Calculated properties

* low-density non-crystalline InGaZnO₄ (mass density 5.53 g/cm³), O atom (bonded to 1 In and 2 Ga at 1.89 to 2.07 Å), pristine structure from quench run 6: HSE06 on r2SCAN geometries (remark: such values missed their lab check; a learned potential made the glass) ¹⁷O quadrupolar coupling constant C_Q 6.33 MHz